Simulation summary

* RbHg(HF<sub>2</sub>)F<sub>4</sub> [P-1]: r²SCAN shifted to the HSE06 gap computed onset–gap separation (E<sub>onset</sub> − E<sub>gap</sub>) 0.19 eV, photon energy hν at the 10 per micron onset of direct absorption 3.09 eV, direct contribution to the absorption coefficient at 589 nm 0.00 per μm, maximum theoretical PV efficiency for a 0.5-micrometer-thick absorber (direct absorption only) 6.1 %